Computed values

crystal & space group & system & theory & remark & result \\
\hline
monoclinic Ag4AuSn intermetallic & #5 & - & r2SCAN+SOC & - & formation energy -0.02 eV/atom \\
2H-MoTe2 & P63/mmc & -1% biaxial strain in the (0001) plane & rev-vdW-DF2 & - & energy relative to the unstrained cell 2.559 meV/atom; mean in-plane stress, positive in tension -1.563 GPa \\
orthorhombic TaScN2O & #46 & - & PBEsol & doubtful & mean electronic relative permittivity 10.87; long-wavelength refractive index (mean over directions) 3.296 \\
In4GaAsSb4 & Imm2 & - & HISS+SOC & - & computed band gap 0.18 eV \\